Simulation summary

MgMnBi2S4Cl2 (C2/m), (010) surface, 7.7 Å film / N12-SX (remark: not the ground state) / computed band gap 2.39 eV
MnPd$_3$Al$_4$ (P4/mmm), (110) slab, 6.3 Å film / HSE12 / computed band gap 0.00 eV